Relaxed structures from a DFT study of interstitial Ni at the P core of the 30° Shockley partial in InP (F-43m)

They can include metastable forms and reference structures, such as a clean host or a free molecule. Learned potentials proposed many of the starting structures, and made any amorphous part.

The defect in the dipole's cell (In288NiP288, charge -2), relaxed in r2SCAN:
577
Lattice="22.3452 -20.4671 0.9988 21.172 20.4671 -0.9253 0 0 16.707" pbc="T T T"
P 13.028 9.819 -0.393
In 29.927 10.677 -0.362
In 27.566 7.231 -0.262
P 27.534 9.787 -0.267
In 15.454 10.648 -0.27
P 17.916 6.392 -0.219
P 25.161 6.376 -0.197
In 20.331 7.23 -0.189
P 20.302 9.787 -0.206
In 22.715 10.637 -0.207
P 15.474 13.207 -0.245
P 22.717 13.193 -0.169
In 17.899 14.05 -0.172
In 25.127 14.054 -0.217
In 17.981 3.834 -0.145
In 25.231 3.82 -0.136
P 17.962 16.605 -0.076
P 25.153 16.606 -0.132
In 20.387 17.472 -0.057
In 22.946 0.41 0.022
P 13.372 -0.419 0.057
In 13.468 -2.965 0.221
In 27.998 -2.987 0.237
P 11.077 -3.815 0.303
P 30.533 -7.233 0.404
In 11.135 -6.36 0.397
P 32.974 -3.742 0.371
In 32.951 -6.323 0.49
P 8.749 -7.252 0.59
In 6.377 -2.962 0.697
In 35.413 -2.926 0.851
P 6.501 -0.423 0.974
In 4.157 0.472 0.954
P 42.936 -0.439 1.119
In 40.554 0.428 1.178
P 35.611 -0.393 1.281
P 4.456 3.012 1.291
In 6.919 3.846 1.469
In 35.932 3.89 1.517
P 6.944 6.407 1.506
P 35.98 6.441 1.546
P 33.527 3.129 1.685
In 9.384 7.214 1.654
In 31.159 7.296 1.689
P 31.143 9.839 1.704
In 11.805 10.679 1.679
P 11.923 2.972 1.78
P 14.269 6.401 1.783
P 28.776 6.387 1.819
P 16.669 9.797 1.829
In 26.325 10.634 1.827
In 14.327 3.841 1.872
In 28.836 3.827 1.884
P 21.541 6.374 1.906
In 16.689 7.237 1.86
In 23.95 7.224 1.891
P 23.917 9.779 1.878
In 19.089 10.64 1.881
P 19.103 13.198 1.918
P 26.313 13.186 1.861
In 21.52 14.053 1.927
P 9.809 -0.452 1.953
P 31.262 -0.457 1.975
P 19.199 2.975 1.961
P 26.439 2.965 1.955
In 21.609 3.818 1.971
P 21.576 16.61 2.023
In 23.993 17.487 1.978
P 24.183 -0.452 2.106
P 16.922 -0.421 2.132
In 12.144 0.437 2.13
In 19.326 0.421 2.111
In 26.579 0.41 2.069
P 19.535 -17.479 2.307
In 21.95 -16.624 2.272
P 19.589 -7.239 2.342
In 22.002 -6.401 2.341
P 14.669 -3.822 2.321
P 21.932 -3.845 2.253
In 17.07 -2.973 2.256
In 24.346 -3.006 2.271
In 33.502 0.663 2.329
P 22.02 -14.064 2.353
In 17.212 -13.189 2.395
In 24.442 -13.222 2.376
P 24.457 -10.66 2.393
P 17.211 -10.634 2.409
In 19.621 -9.795 2.375
P 26.864 -7.263 2.4
In 14.74 -6.375 2.398
P 29.233 -3.845 2.36
In 9.893 -2.953 2.41
In 31.651 -2.954 2.395
In 12.369 -9.76 2.511
In 26.882 -9.826 2.45
P 12.33 -7.202 2.497
In 29.283 -6.403 2.472
P 31.74 -10.674 2.588
P 34.167 -7.211 2.608
In 7.542 -6.422 2.691
In 36.601 -6.394 2.832
P 7.543 -3.884 2.751
P 36.654 -3.835 2.921
In 39.102 -3.006 3.018
P 3.005 -0.42 3.072
In 7.746 0.423 3.117
P 39.354 -0.457 3.243
In 0.61 0.43 3.155
In 36.969 0.376 3.352
P 8.112 2.947 3.572
P 37.103 2.961 3.569
In 34.779 7.289 3.64
In 10.582 3.722 3.803
In 32.387 3.991 3.8
P 10.594 6.315 3.768
P 32.354 6.518 3.782
P 13.013 9.79 3.786
In 29.937 10.65 3.808
In 13.009 7.212 3.852
In 27.567 7.234 3.909
P 27.534 9.786 3.905
In 15.437 10.637 3.907
P 15.458 13.202 3.931
P 15.551 2.973 3.989
P 30.044 2.965 3.959
In 17.969 3.817 4.036
In 25.228 3.817 4.036
P 17.904 6.376 3.96
P 25.164 6.373 3.975
In 20.321 7.22 3.989
P 20.295 9.778 3.97
In 22.709 10.63 3.97
P 22.713 13.187 4.008
In 17.884 14.043 4.008
In 25.124 14.044 3.965
In 30.123 0.385 4.103
P 22.828 2.962 4.065
P 17.941 16.601 4.111
P 25.162 16.601 4.052
In 20.365 17.467 4.118
P 27.736 -0.46 4.194
P 20.578 -0.442 4.185
In 15.675 0.42 4.209
In 22.973 0.408 4.18
P 18.307 -3.838 4.337
In 20.711 -2.994 4.329
P 13.256 -0.431 4.303
P 23.146 -17.477 4.36
In 18.326 -16.627 4.403
In 25.578 -16.626 4.378
In 20.813 -13.215 4.446
P 23.217 -7.256 4.44
In 18.374 -6.391 4.425
P 25.57 -3.864 4.381
In 13.464 -2.98 4.414
In 27.985 -3.002 4.423
P 18.4 -14.064 4.472
P 25.646 -14.063 4.475
P 20.825 -10.654 4.465
In 16.003 -9.788 4.501
In 23.243 -9.815 4.479
P 15.97 -7.238 4.469
In 25.639 -6.423 4.48
P 32.985 -3.73 4.545
In 28.072 -13.215 4.58
P 28.101 -10.65 4.563
P 13.598 -10.632 4.566
P 30.535 -7.224 4.583
In 11.122 -6.354 4.6
P 11.051 -3.781 4.564
In 30.529 -9.8 4.657
In 32.954 -6.314 4.667
P 8.747 -7.274 4.758
In 6.41 -3.037 4.887
In 35.45 -2.969 5.021
In 33.585 0.657 5.127
P 6.594 -0.484 5.152
In 4.207 0.43 5.189
P 42.877 -0.44 5.281
In 40.49 0.43 5.368
P 35.826 -0.47 5.481
P 4.44 2.98 5.477
In 6.882 3.825 5.635
In 35.956 3.902 5.669
P 6.939 6.384 5.681
P 35.983 6.451 5.718
In 9.378 7.198 5.831
P 33.569 3.107 5.858
In 31.15 7.294 5.891
P 31.138 9.833 5.892
In 11.799 10.669 5.854
P 11.852 2.886 5.959
In 14.281 3.788 6.048
In 28.823 3.827 6.026
P 14.24 6.357 5.961
P 28.768 6.385 5.992
In 16.664 7.211 6.034
P 16.653 9.774 6.003
In 26.318 10.611 6.004
P 26.3 13.159 6.042
P 19.21 2.971 6.132
P 26.429 2.963 6.128
In 21.617 3.815 6.146
P 21.54 6.37 6.08
In 23.95 7.214 6.063
P 23.909 9.767 6.054
In 19.074 10.621 6.056
P 19.09 13.179 6.091
In 21.505 14.037 6.102
P 31.466 -0.385 6.18
P 21.552 16.593 6.191
In 23.964 17.465 6.155
P 24.158 -0.458 6.29
P 16.986 -0.438 6.255
In 19.375 0.419 6.257
In 26.544 0.408 6.267
P 21.927 -3.848 6.432
In 17.101 -2.99 6.42
P 19.521 -17.479 6.485
In 21.941 -16.623 6.455
P 22.015 -14.063 6.534
P 19.585 -7.24 6.52
In 21.998 -6.403 6.52
P 14.713 -3.86 6.471
P 29.258 -3.823 6.536
In 24.341 -3.01 6.451
In 12.123 0.376 6.48
In 17.215 -13.186 6.569
In 24.44 -13.222 6.567
P 24.458 -10.66 6.577
P 17.208 -10.633 6.587
In 19.619 -9.795 6.553
P 12.368 -7.29 6.628
P 26.873 -7.261 6.587
In 14.76 -6.41 6.563
In 31.679 -2.91 6.573
In 12.386 -9.831 6.664
In 26.886 -9.828 6.654
In 29.292 -6.388 6.652
P 31.734 -10.689 6.763
P 34.16 -7.221 6.784
In 9.941 -3.152 6.793
In 7.54 -6.492 6.871
P 7.542 -3.96 6.945
In 36.593 -6.404 7.019
P 36.637 -3.845 7.126
In 39.075 -2.992 7.202
P 2.929 -0.442 7.222
In 7.719 0.438 7.248
In 0.557 0.432 7.298
P 39.289 -0.439 7.451
P 9.965 -0.695 7.608
In 36.904 0.461 7.599
P 8.102 2.932 7.738
P 37.098 3.016 7.758
In 34.772 7.272 7.824
P 10.586 6.307 7.944
In 10.581 3.717 7.999
In 32.369 3.9 7.95
P 32.361 6.452 7.952
In 13.002 7.205 8.031
P 13.008 9.782 7.961
In 29.921 10.631 7.996
P 30.004 2.995 8.126
P 17.906 6.383 8.132
In 27.562 7.214 8.091
P 20.288 9.774 8.147
P 27.524 9.766 8.085
In 15.434 10.624 8.085
In 22.701 10.616 8.147
P 15.46 13.187 8.107
In 25.1 14.007 8.145
In 30.175 0.448 8.21
P 15.572 2.974 8.152
P 22.831 2.96 8.244
In 17.981 3.829 8.202
In 25.233 3.814 8.216
P 25.157 6.367 8.154
In 20.323 7.219 8.163
P 22.69 13.168 8.186
In 17.883 14.036 8.181
P 25.102 16.552 8.227
P 27.783 -0.443 8.343
P 17.94 16.593 8.274
In 20.361 17.462 8.293
P 13.523 -0.484 8.43
P 20.567 -0.44 8.371
In 15.858 0.434 8.356
In 22.962 0.406 8.368
P 23.142 -17.482 8.539
P 18.307 -3.84 8.522
In 20.71 -2.993 8.509
In 18.334 -16.615 8.587
In 25.583 -16.642 8.578
In 20.811 -13.209 8.626
P 20.823 -10.649 8.643
P 23.218 -7.251 8.618
In 18.37 -6.394 8.606
P 25.577 -3.854 8.557
In 13.55 -3.038 8.584
In 27.994 -2.989 8.593
P 18.398 -14.053 8.653
P 25.65 -14.081 8.658
In 15.994 -9.798 8.683
In 23.242 -9.811 8.659
P 15.965 -7.245 8.656
In 25.64 -6.415 8.659
P 11.241 -4.09 8.73
P 32.971 -3.745 8.725
In 28.098 -13.29 8.8
P 28.107 -10.706 8.753
P 13.587 -10.644 8.762
In 30.522 -9.817 8.836
P 30.529 -7.239 8.76
In 11.19 -6.595 8.773
In 32.947 -6.327 8.845
P 8.748 -7.303 8.948
In 6.337 -3.108 9.035
P 6.298 -0.552 9.08
In 35.411 -2.927 9.203
In 4.006 0.439 9.383
P 42.895 -0.448 9.455
In 40.522 0.429 9.521
P 35.613 -0.393 9.633
P 4.443 2.953 9.675
P 10 -0.689 9.839
In 35.929 3.891 9.873
P 6.968 6.249 9.893
P 35.973 6.443 9.907
P 33.525 3.126 10.041
In 6.958 3.632 9.958
In 9.373 7.178 10.019
In 31.155 7.283 10.048
In 11.795 10.664 10.03
P 11.91 2.927 10.119
P 14.259 6.38 10.134
P 31.141 9.824 10.07
In 14.317 3.816 10.215
In 28.834 3.821 10.24
P 28.772 6.38 10.175
In 16.678 7.224 10.212
In 23.953 7.221 10.243
P 16.659 9.784 10.182
P 23.917 9.775 10.231
In 19.078 10.626 10.235
In 26.326 10.626 10.182
P 26.318 13.176 10.216
P 31.261 -0.459 10.331
P 19.21 2.977 10.307
P 26.437 2.963 10.311
In 21.616 3.821 10.321
P 21.543 6.375 10.256
P 19.084 13.184 10.271
In 21.499 14.034 10.284
In 23.946 17.45 10.34
In 12.234 0.401 10.438
In 26.578 0.409 10.426
P 21.534 16.587 10.373
P 24.18 -0.45 10.465
P 17.005 -0.432 10.476
In 19.387 0.426 10.461
In 21.94 -16.623 10.635
P 21.93 -3.843 10.611
In 17.114 -2.984 10.614
In 24.344 -3.002 10.627
P 19.525 -17.48 10.661
P 22.014 -14.063 10.71
In 24.44 -13.23 10.746
In 19.614 -9.794 10.731
P 19.584 -7.238 10.7
In 21.997 -6.399 10.696
P 14.729 -3.859 10.69
P 29.23 -3.849 10.715
In 9.999 -3.139 10.72
In 31.648 -2.957 10.75
In 33.503 0.66 10.685
In 17.206 -13.189 10.752
P 24.455 -10.667 10.752
P 17.204 -10.635 10.769
In 26.886 -9.846 10.826
P 26.863 -7.278 10.761
In 14.764 -6.409 10.756
In 29.279 -6.409 10.828
P 31.73 -10.704 10.938
In 12.391 -9.842 10.883
P 12.381 -7.306 10.889
P 34.16 -7.224 10.96
In 7.551 -6.426 11.045
In 7.712 -0.048 11.047
P 7.571 -3.884 11.1
In 36.593 -6.402 11.184
P 36.648 -3.841 11.274
In 39.095 -3.009 11.373
P 2.878 -0.467 11.45
In 0.526 0.432 11.506
P 39.352 -0.46 11.601
In 36.968 0.375 11.708
P 37.098 2.96 11.926
P 8.298 2.684 12.039
In 34.781 7.282 12.015
P 10.623 6.333 12.116
P 32.354 6.516 12.143
P 13.022 9.805 12.136
In 10.634 3.736 12.185
In 32.386 3.989 12.157
In 13.023 7.232 12.206
In 29.933 10.667 12.166
P 15.569 2.987 12.332
P 30.043 2.965 12.316
P 17.913 6.384 12.309
P 25.165 6.376 12.33
In 20.327 7.223 12.34
In 27.568 7.237 12.265
P 20.296 9.778 12.323
P 27.535 9.789 12.263
In 15.444 10.647 12.262
In 22.709 10.625 12.323
P 15.459 13.209 12.285
In 25.117 14.033 12.318
P 22.828 2.966 12.42
In 17.981 3.827 12.381
In 25.228 3.82 12.391
P 22.707 13.177 12.359
In 17.884 14.046 12.365
P 25.138 16.575 12.394
In 15.747 0.437 12.52
In 22.976 0.413 12.544
In 30.122 0.385 12.459
P 17.937 16.602 12.467
In 20.36 17.466 12.48
P 27.734 -0.459 12.552
P 13.366 -0.43 12.572
P 20.582 -0.436 12.562
P 23.137 -17.482 12.717
P 25.567 -3.86 12.735
P 18.315 -3.834 12.714
In 13.491 -2.98 12.747
In 20.717 -2.989 12.693
In 18.319 -16.627 12.759
In 25.582 -16.647 12.762
P 18.394 -14.063 12.829
P 25.654 -14.083 12.832
In 20.806 -13.213 12.801
P 20.818 -10.651 12.82
In 23.237 -9.811 12.831
P 23.212 -7.252 12.794
P 15.973 -7.237 12.847
In 18.376 -6.387 12.79
In 25.634 -6.418 12.831
In 27.984 -3.002 12.777
P 28.112 -10.719 12.92
In 16.003 -9.787 12.868
P 30.533 -7.239 12.934
In 11.144 -6.399 12.946
P 11.11 -3.85 12.889
P 32.984 -3.736 12.898
In 28.111 -13.307 12.961
P 13.603 -10.642 12.966
In 30.524 -9.818 13.009
In 32.95 -6.321 13.019
P 8.746 -7.256 13.124
In 6.353 -2.969 13.217
Ni 8.287 0.808 13.21
In 35.45 -2.972 13.376
P 6.545 -0.485 13.437
In 4.22 0.391 13.483
In 33.588 0.654 13.483
P 42.865 -0.442 13.663
In 40.483 0.427 13.734
P 35.83 -0.472 13.84
P 4.467 2.947 13.831
In 6.974 3.615 14.017
In 35.956 3.899 14.03
P 6.977 6.251 14.053
P 35.985 6.448 14.088
P 33.569 3.105 14.214
In 9.377 7.186 14.173
In 31.15 7.31 14.246
P 31.138 9.851 14.249
In 11.799 10.671 14.204
P 9.768 -0.382 14.328
P 11.934 2.965 14.316
P 14.276 6.402 14.311
P 28.77 6.393 14.348
In 14.328 3.838 14.402
In 28.824 3.834 14.381
P 21.545 6.376 14.435
In 16.692 7.239 14.387
In 23.954 7.224 14.419
P 16.671 9.798 14.356
P 23.919 9.779 14.408
In 19.09 10.637 14.41
In 26.327 10.635 14.36
P 19.103 13.193 14.445
P 26.319 13.183 14.393
P 31.468 -0.387 14.533
P 19.207 2.979 14.487
P 26.429 2.967 14.484
In 21.615 3.82 14.501
In 21.518 14.049 14.455
P 21.568 16.603 14.545
In 23.982 17.482 14.503
P 16.956 -0.42 14.631
In 19.352 0.426 14.627
In 26.542 0.413 14.625
P 24.155 -0.453 14.655
In 12.119 0.413 14.656
P 19.516 -17.48 14.837
In 21.934 -16.623 14.807
P 14.691 -3.825 14.848
P 21.927 -3.843 14.796
In 17.085 -2.972 14.784
In 24.34 -3.004 14.808
P 22.013 -14.062 14.883
In 17.216 -13.184 14.929
In 24.437 -13.219 14.907
P 24.458 -10.657 14.921
In 19.619 -9.791 14.911
P 26.874 -7.261 14.928
P 19.585 -7.236 14.883
In 14.75 -6.377 14.926
In 21.998 -6.399 14.876
P 29.259 -3.825 14.887
In 9.855 -2.866 14.928
In 31.679 -2.912 14.925
P 17.21 -10.63 14.952
In 12.377 -9.785 15.047
In 26.888 -9.828 14.98
P 12.353 -7.238 15.028
In 29.294 -6.39 15
P 31.735 -10.696 15.113
P 34.161 -7.218 15.137
In 7.545 -6.4 15.232
P 7.528 -3.869 15.284
In 36.595 -6.4 15.374
P 36.641 -3.843 15.482
In 39.081 -2.992 15.562
P 2.967 -0.429 15.572
In 0.596 0.435 15.661
P 39.297 -0.44 15.823
In 36.91 0.456 15.96
P 37.103 3.011 16.114
P 8.241 2.946 16.206
In 34.77 7.292 16.184
In 10.657 3.811 16.35
In 32.372 3.907 16.303
P 10.627 6.381 16.296
P 32.363 6.46 16.304
In 8.56 0.375 16.395
In 13.039 7.25 16.378
P 15.573 2.992 16.516
P 30.007 2.999 16.479
In 30.178 0.451 16.562
P 22.828 2.965 16.6
P 20.544 -0.435 16.74
P 27.787 -0.441 16.696
In 15.748 0.438 16.711
P 23.151 -17.475 16.882
In 18.336 -16.617 16.942
In 25.591 -16.627 16.894
P 25.582 -3.852 16.908
P 18.291 -3.828 16.885
In 20.699 -2.988 16.869
P 18.404 -14.056 17.007
P 25.652 -14.064 16.994
In 20.815 -13.21 16.978
P 20.829 -10.65 16.995
In 15.993 -9.78 17.04
In 23.246 -9.809 17.005
P 15.956 -7.225 17.016
P 23.223 -7.25 16.968
In 18.364 -6.383 16.965
In 25.643 -6.412 17.002
In 28.096 -13.254 17.079
P 28.107 -10.679 17.081
P 13.584 -10.62 17.129
In 30.528 -9.809 17.18
